DFT results

Mg₄LaY in F4̄3m by rSCAN (remark: doubtful: it includes the strain energy of another functional's geometry) -> ΔEf -0.1 eV per atom
beta-GaSe in P6₃/mmc, +2% isotropic strain within the (101̄0) plane by PBEsol+D3(BJ) -> energy relative to the unstrained structure 4.069 meV atom⁻¹, half-trace of the in-plane stress tensor (compression negative) 1.471 GPa
SrVF6 in R-3m by HSE -> unit-cell parameter a 7.200 Å, c lattice constant 6.924 Å, ρ 4.048 g/cm^3, average nearest-neighbour interatomic distance 1.939 Å, shortest center-to-vertex distance in the F coordination polyhedron 1.833 Å, largest F–ligand distance in the first coordination shell 1.833 Å
PtB in P6₃/mmc by PBEsol+SOC (remark: without LO-TO splitting) -> highest Γ-point phonon frequency 682 cm-1
InAlO₃ in R3̄ by r²SCAN -> volume per atom 11 Å3/atom
Li₂AcGaSe₃S in Cm by r²SCAN -> ρ 5.161 g/cm^3, average nearest-neighbour interatomic distance 2.484 Å, unit-cell parameter a 7.882 Å, unit-cell edge length b 9.821 Å, c lattice constant 6.219 Å, β angle of the conventional unit cell 129.2 °
TaCoIrAl in Pmmm by WC -> density of electronic states g(E) within roughly 0.2 eV on either side of the Fermi level 0.737 states/eV per atom, Fermi velocity averaged over the Fermi surface 3.514 10⁵ m/s, spin polarization near EF 22.05 %, largest local magnetic moment (spin contribution) 0.488 μB
BeZn₅SSe₅ in Pm, at 1.5 GPa by AM05 -> theoretical direct band gap 1.690 eV